Calculated properties

When intermetallic NbV₃Pd₈ (C2/m) is calculated with PBEsol, the ⟨dNN⟩ (V site, 12-fold coordination) is 2.708 Å.